[transition-state theory on r²SCAN+rVV10] bare Ru(0001), reaction Ru(dmbd)(CO)3 → C9H9O3Ru* + H* (by C-H scission; Ru(dmbd)(CO)3 = tricarbonyl(2,3-dimethylbutadiene)ruthenium) at a full inhibitor layer of 3-hexyne (bound by hexyne → C6H9* + ½ H2; 3.2 per nm²), 1.57 nm² cell, gas at 10 Pa (remark: not checked against measurements; the inhibitors move aside, over an unknown barrier; with estimated vibrations): log10 of the prefactor of the reaction from the adsorbed state in s⁻¹ (250 °C) = 11.7, log10 of the rate constant of the reaction from the adsorbed state in s⁻¹ (250 °C) = -8.1
[r²SCAN ΔSCF on r²SCAN+rVV10 geometries] Si(100)-(2×1), with one H on each dimer atom, N atom (in C6H18N3Sn; bonded to 2 C and Sn; one of 3 alike) of the adsorbed product of the step Si-H* + Sn(NMe2)4 → Si-Sn(NMe2)3* + HNMe2, coverage 0.85 per nm² (remark: its lab check passed, but had no case like this; the product may have lower forms): core-level N 1s binding energy (from the vacuum level of the adsorbate-free surface, calibrated to one measured line) = 402.05 eV
[HSE06] InGaZnO₄ (space group No. 10), N_O-N_O pair, Ga and Zn ordered in rows, charge +3, spin 1/2, on the O site with 2 Ga and 2 Zn at a mean 1.99 Å and the O site with 1 Ga and 3 In at a mean 2.15 Å, about Cs symmetry, nucleus: Zn with 3 O at 1.92 to 1.94 Å, 3.22 Å from the atom with the most spin, mean of 2 alike (remark: the isotropic part lacks core polarization): isotropic ⁶⁷Zn hyperfine coupling a = 3.83 MHz, axial ⁶⁷Zn hyperfine coupling b (A∥ = a + 2b) = 1.18 MHz
[ωB97M(2)//PBE0-D3(BJ)] gas-phase reaction In(OiPr)3 + H2O → In(OH)(OiPr)2 + iPrOH (remark: not checked against measurements): reaction enthalpy at 298 K = 8.1 kJ/mol
[ωB97M-V without VV10//ωB97X-D3(BJ)] gaseous MnCl3, name: manganese trichloride (remark: not checked against measurements): mean static electronic polarizability = 11.8 Å³
[optB88-vdW//rev-vdW-DF2] surface step WBr₅* + SiI₃* → WBr₄* + SiBrI₃* on the silicon-terminated (112) face of tetragonal WSi₂ (remark: the same calculation in rev-vdW-DF2 missed its lab check; only an estimate, as no saddle converged): activation barrier from the separately adsorbed reactants = 0.85 eV
[r2SCAN] 2H-WSe2 (space group P63/mmc), interstitial H next to interstitial H, 2H polytype, at the measured lattice, charge 0, atom: Se with 3 W at 2.50 to 2.52 Å, 2.2 Å from the defect: Bader charge of Se (ground state) = -0.54 e, change in the Bader charge of Se (from the perfect crystal) = 0.00 e
[scalar-relativistic Hartree-Fock] isolated neutral Al–As diatomic system, head-on approach along the lowest potential curve found, at the stated c.m. energy (remark: not checked against measurements): distance of closest approach (at 1 eV) = 1.914 Å, distance of closest approach (at 3 eV) = 1.770 Å, distance of closest approach (at 10 eV) = 1.514 Å, distance of closest approach (at 30 eV) = 1.230 Å, distance of closest approach (at 100 eV) = 0.919 Å, distance of closest approach (at 300 eV) = 0.695 Å
[HSE06 ΔSCF on r²SCAN+rVV10 geometries] pristine β-Si₃N₄(0001), N atom (bonded to 2 C and Hf) of intact adsorbed Hf(NMe2)4, surface coverage 0.67 nm⁻² (remark: not checked against measurements; the surface is metastable, as it has a lower form; partly dissociated, with a bond stretched by over 18%): core-level N 1s binding-energy shift (relative to N bonded to 2 C and Hf in gaseous Hf(NMe2)4) = 0.38 eV
[CCSD(T)//ωB97X-D3(BJ)] the gas-phase dissociative ionization e⁻ + RuFCl → RuCl⁺ + F + 2 e⁻ (remark: not checked against measurements): thermochemical threshold energy at 0 K = 13.11 eV
[ωB97M(2)//PBE0-D3(BJ)] gas-phase reaction [Zn(nPr)2]2 → 2 Zn(nPr)2 (remark: not checked against measurements; the dimer is a loose pair): dissociation enthalpy at 298 K = 27.2 kJ/mol
[r²SCAN with half a core hole] amorphous oxide with a metal composition of In:Ga:Zn = 1:2:1, O atom (neighbours In at 2.05 Å (which has 5 O), In at 2.11 Å (5 O), In at 2.14 Å (4 O); 3.02 Å from the defect) at an O vacancy (charge 0; the missing O was bonded to 1 In and 2 Ga; nearest metals In at 1.6 Å, Ga at 1.7 Å, Ga at 2.9 Å, In at 3.1 Å and Zn at 3.4 Å) (remark: such values missed their lab check; a learned potential made the glass; includes a lasting rearrangement of the glass): shift of the onset of the O K-edge absorption (relative to the same atom without the defect) = -0.54 eV, shift of the centroid of the O K-edge absorption (relative to the same atom without the defect) = 0.10 eV
[transition-state theory on optB88-vdW//r²SCAN+rVV10] bare (100) face of TiN, reaction [C5H7O2]* + Mo(MeCp)(CO)2(NO) → [C5H7O2]Mo(MeCp)(CO)(NO)* + CO (Mo(MeCp)(CO)2(NO) = dicarbonyl(methylcyclopentadienyl)(nitrosyl)molybdenum) at a full inhibitor layer of acetylacetone (enol) (bound by Hacac → C5H7O2* + ½ H2; 3.4 per nm²), less one molecule per cell,, 1.78 nm² supercell, gas pressure 10 Pa (remark: not checked against measurements; an unconfirmed saddle; with estimated vibrations): log10 of the rate constant of the reaction from the adsorbed state in s⁻¹ (250 °C) = -8.3
[r2SCAN] sinoite (Si₂N₂O), Sn_Si defect, charge 0, atom: Si with 1 O at 1.62 Å and 3 N at 1.72 to 1.73 Å, 3.2 Å from the defect: Bader charge of Si (ground state) = 3.12 e, change in the Bader charge of Si (from the perfect crystal) = -0.01 e
[RPBE//r²SCAN+rVV10] bare h-La₂O₃(0001) slab, reaction La(OCH3)2* + CH3OH(g) → La(OCH3)3* + H* (on O) at a top La atom (originally bonded to 6 O), periodic surface cell, 1.20 nm² in area (remark: not checked against measurements): reaction energy of the ligand's uptake = -0.79 eV
[PBEsol] TaN (space group No. 225), chlorine atoms randomly occupying nitrogen lattice sites, 5.8 defects per 100 lattice sites, i.e. 12% of the N sublattice (remark: the perfect host distorts too; part may come from the host's own distortion; the lattice partly rebuilt itself on relaxing; a cell changed shape, which a film might not allow): root-mean-square displacement of the atoms from their lattice sites = 0.44 Å, largest principal strain against the perfect crystal at equal volume (in any cell, uncertain by up to 2 points) = 11.0 %